Calculated properties

CaScCu2Ge2 (P-3m1) was studied in MS-PBEl, where its enthalpy of formation equals -0.6 eV per atom. Hf2Zr3CrN6 (P-3m1) was studied in r2SCAN meta-GGA, where its density of states N(E) averaged over approximately EF ± 0.4 eV equals 0.279 states/eV per atom, its spin polarisation in the vicinity of the Fermi level equals -15.06 % and its largest on-site spin moment equals 2.177 μ_B. Within HSEsol, TmFe₄Si₂ (P4₂/mnm) is found to have a calculated bandgap of 0.0 eV. ordered Sr₀.₅Ca₀.₅PbTe₂ (P2/m) was studied in r2SCAN meta-GGA, where its a-axis length equals 8.020 angstrom, its lattice parameter b equals 4.630 angstrom and its lattice parameter c equals 8.051 angstrom. Within r2SCAN meta-GGA, the (100) surface of SrPt2ZnGe (I-4m2) (4.3 Å film) is found to have a mean NN distance of 2.598 angstrom, a film thickness (nucleus to nucleus) of 2.584 angstrom and a shortest interatomic distance of 2.435 angstrom. Within MN12-L, Ge substituting for Ga in Ba3Zn4Ga2 (C2/m) (25% Ge) is found to have a density of states N(E) averaged over approximately EF ± 0.4 eV of 0.844 states/eV per atom. OsRuAl4 (Pmc21) was studied in DFT (PBEsol), where its enthalpy of formation equals -0.5 eV per atom. Fe substituting for Ga (site 1 of 3) in InGa2As3 (Pmm2) (1 in 8) was studied in r2SCAN meta-GGA (remark: doubtful: the moment doesn't fit the electron count, so bands are partly filled on this k-mesh), where its total spin magnetic moment of the cell equals 4.889 μ_B and its largest on-site spin moment equals 3.606 μ_B. Within HSEsol, Rh₅GaS₈ (F222) is found to have a density of states N(E) averaged over approximately EF ± 0.4 eV of 0.301 states/eV per atom. The (010) surface of TlHfS2Cl (P21/m) (12.8 Å film) was studied in DFT (PBEsol), where its E_vac − E_VBM equals 5.6 eV. Within DFT (PBEsol), the (001) face of Sc₃SiSe (P2₁/m) (15.1 Å thin film) is found to have a density of states N(E) averaged over approximately EF ± 0.2 eV of 0.824 states/eV per atom. Lead-site tin in PbS (P6₃/mmc) (1 out of 18) was studied in MS0, where its calculated ε(lowest unoccupied) − ε(highest occupied) equals 0.067 eV. The (11-20) face of Mg₂LaAu₄Zn (R-3m) (11.3 Å thin film) was studied in HSEsol, where its WF equals 3.9 eV. The (010) face of Ti₃MoCo₂Si₃ (Amm2) (5.4 Å thin film) was studied in PBEsol+SOC, where its magnetization M equals 0.1 Bohr magnetons per atom. Ca6Sn2O (Fm-3m) was studied in DFT-LDA, where its calculated ε(lowest unoccupied) − ε(highest occupied) equals 0.158 eV. The (110) face of BNbO₄ (F-43m) (8.1 Å thin film) was studied in r2SCAN meta-GGA, where its γ_surf equals 2.2 J m-2.